orthorhombic Ta<sub>5</sub>Au (space group Cmmm, #65) by r2SCAN → Ta 5d electron count per atom (filled states) 4.0, occupied Ta 5d band centre relative to E<sub>F</sub> -1.94 eV, Au 5d electron count per atom (filled states) 9.4, occupied Au 5d band centre relative to E<sub>F</sub> -5.74 eV